Calculated properties

We ran r2SCAN on NiRu₂Al₃ [P-3m1] (remark: doubtful: it includes the strain energy of another functional's geometry) and found that its formation energy referenced to the Pm-3m phases of RuAl and NiAl is -74.01 meV/atom.